Simulation summary

Ti$_9$N (space group C2/m) was studied in r2SCAN, where its formation energy equals -0.41 eV/atom.